Calculated properties

Compound & Case & Functional & Remark & Mean length of the Si-O bonds to the surface [Å] & Mean Bader charge of a molecule's largest adsorbed fragment [e] & Change in the cell's dipole moment from the uninhibited surface (positive if its positive end points outward) [e Å] \\
\hline
amorphous SiO2 surface with an OH density of 4.1 nm⁻² & full inhibitor layer of chlorotrimethylsilane (bound by SiMe3Cl + H* → SiC3H9* + HCl), 1.45 nm² supercell, coverage of 2.8 molecules/nm² & r²SCAN+rVV10 & one patch of a glass that a learned potential made; the slab has a lower form; this layer may not form & 1.67 & 0.87 & 0.54 \\
amorphous HfO2 surface with an OH density of 6.7 nm⁻² & inhibitor layer of (diethylamino)trimethylsilane (bound by SiMe3(NEt2) + H* → SiC3H9* + C4H11N), 1.19 nm² supercell, coverage of 0.8 molecules/nm² & r²SCAN+rVV10 & one patch of a glass that a learned potential made & 1.63 & 0.84 & 0.00 \\
β-Si3N4(0001) with 6.0 OH and 6.0 NH per nm² & full inhibitor layer of bis(dimethylamino)dimethylsilane (bound by SiMe2(NMe2)2 + H* → SiC4H12N* + C2H7N), 1.50 nm² cell, 2.0 molecules per nm² & r²SCAN+rVV10 & the slab has a lower form & 1.65 & 0.87 & 1.25 \\
amorphous Al2O3 with 7.2 OH per nm² & inhibitor layer of (dimethylamino)dimethyl(octyl)silane (bound by SiMe2(nOct)(NMe2) + H* → SiC10H23* + C2H7N), 1.11 nm² cell, 0.9 molecules per nm² & r²SCAN+rVV10 & one patch of a glass that a learned potential made; the slab has a lower form & 1.65 & 0.84 & 0.00 \\